Calculated properties

With DFT (PBEsol), we obtain for tetragonal ordered Al₂Sn₀.₅Si₀.₅S (space group #82) (remark: doubtful) a mean electronic relative permittivity of 12.00 and a long-wavelength refractive index (mean over directions) of 3.464.

With DFT (r2SCAN), we obtain for RbK3O2 (space group P-4m2) a volume of 22.6 Å³/atom.

With DFT (PBEsol), we obtain for monoclinic Sc₂ZrPdPt₂ (space group #15) (+2% (001) biaxial strain) a volume of 18.8 Å³/atom.

With SevenNet-l3i5+D3(BJ) (machine-learned potential), we obtain for tetragonal LuBi₃O₄Br₄ (space group #107) a bulk modulus of 38 GPa.

With DFT (r2SCAN), we obtain for MgCu2Sn2 (space group C2/m) (remark: without LO-TO splitting) a top optical phonon of 216 cm-1.

With DFT (PBEsol), we obtain for hexagonal Zn₄InGaO₇ (space group #194) (+2.4% (0001) biaxial strain) (remark: doubtful) a mean electronic relative permittivity of 4.889 and a long-wavelength refractive index (mean over directions) of 2.211.

With AM05, we obtain for NbPt (space group Pmma) (+1.8% shear strain between [010] and [001]) a theoretical band gap of 0.00 eV. Measurements on unstrained NbPt (phase not stated) find a band gap of 0 eV (a metal, no gap).

Calculations on orthorhombic ordered BaRh₂GeAs₀.₅P₀.₅ (space group #38) with BLYP (remark: doubtful: it includes the strain energy of another functional's geometry) yield an energy of mixing from BaRh2GeP and BaRh2GeAs in the I4mm structure of 1.187 meV/atom.

With hybrid DFT (HSE06), we obtain for tetragonal vanadium digermanide (space group #139) (remark: without LO-TO splitting) a top optical phonon of 258 cm-1.

With hybrid DFT (HSE06), we obtain for Ti3Pt2Si (space group P4/mmm) an elastic constant C33 of 339.9 GPa, an elastic constant C44 of 93.00 GPa, a Poisson's ratio (Hill average) of 0.322, a longitudinal speed of sound in a polycrystal of 5.311 km/s, a transverse speed of sound in a polycrystal of 2.721 km/s and an elastic Debye temperature of 369.4 K.

With MACE-MPA-0 (machine-learned potential), we obtain for MgTaZn (space group P4/nmm) an energy of formation of 0.04 eV/atom.

With PBEsol+DMFT, we obtain for hexagonal YNi₂Ga (space group #194) a largest lasting moment of a d shell in the paramagnet of 0.047 μB, a largest instantaneous moment of a d shell of 0.990 μB and a mass enhancement of the quasiparticles of 1.171.

Calculations on Zr2Al (space group I4/mcm) with DFT-LDA yield a density of states within about 0.2 eV of the Fermi level of 1.187 states/eV per atom.

With DFT (PBEsol), we obtain for tetragonal AuCu₂Sn (space group #119) a resistivity times mean free path, ρλ (in the basal plane) of 10.23 10⁻¹⁶ Ω m², a resistivity times mean free path, ρλ (along c) of 11.30 10⁻¹⁶ Ω m², a Poisson's ratio (Hill average) of 0.418, a longitudinal speed of sound in a polycrystal of 3.655 km/s, a transverse speed of sound in a polycrystal of 1.369 km/s and an elastic Debye temperature of 185.9 K.

Calculations on tetragonal Cs₂SrMnI₅Br (space group #107) with r2SCAN+rVV10 yield a volume of 42.8 Å³/atom.

With evGW0@PBEsol, we obtain for rhombohedral SrCaZrPbO₆ (space group #146) (uniaxial strain ε = +0.8% along [1-100]) a theoretical smallest direct gap of 3.913 eV.

Calculations on rhombohedral Ba₂MgAl₂O₆ (space group #166) with r2SCAN+D4 yield a static permittivity of 15.0.

With optB88-vdW, we obtain for tetragonal La₂Co₂O₃S₂ (space group #139) (remark: not the ground state) a volume of 15.6 Å³/atom.

With DFT (r2SCAN), we obtain for IrCuAl4 (space group C2/m) a theoretical band gap of 0.00 eV.

With OFR2, we obtain for tetragonal LaW₂Si₂C (space group #123) an energy of formation of -0.45 eV/atom.

Calculations on orthorhombic ordered Sn₀.₅Si₀.₅PbO₄ (space group #71) with hybrid DFT (HSE06) yield an energy of formation of -1.35 eV/atom.

With DFT (r2SCAN), we obtain for tetragonal Mg₂Y₆Ga₃Si (space group #107) (-0.8% (001) biaxial strain) a volume of 23.8 Å³/atom.

With r2SCANh, we obtain for orthorhombic B₃As₂Sb (space group #44) (+2.4% (010) biaxial strain) a theoretical band gap of 1.57 eV.

Calculations on trigonal PdAuAgSn₂ (space group #156) (lattice parameters set to PdAuCuSn₂ values) with hybrid DFT (HSE06) yield a density of states within about 0.2 eV of the Fermi level of 0.236 states/eV per atom.

With DFT-LDA, we obtain for monoclinic ordered Bi₂Te₂Se₀.₅S₀.₅ (space group #10) (lattice parameters set to Sn₄Te₄SeS values) (remark: without LO-TO splitting) a top optical phonon of 198 cm-1.

With MS-B86bl, we obtain for rhombohedral CsScSeTe (space group #160) an energy of formation of -1.43 eV/atom.

With DFT (r2SCAN), we obtain for orthorhombic YCN₂F (space group #63) a theoretical band gap of 3.28 eV.

With r2SCAN+D3(BJ), we obtain for LiAgAl2S4 (space group I-4) (remark: without LO-TO splitting) a top optical phonon of 451 cm-1.

Calculations on hexagonal NaAlAsH (space group #186) (at p = 3 GPa) with DFT (r2SCAN) yield a volume of 17.3 Å³/atom.

With PBEsol+D3, we obtain for Mg2B (space group P-3m1) a theoretical band gap of 0.00 eV.

With DFT (PBEsol), we obtain for orthorhombic Mg₃Ta₂NbPt₆ (space group #65) a bulk modulus of 179 GPa.

Calculations on rhombohedral ordered In₀.₂Ga₀.₈As₀.₆Sb₀.₄ (space group #160) with DFT-LDA (remark: doubtful: it includes the strain energy of another functional's geometry) yield an energy of formation of -0.18 eV/atom.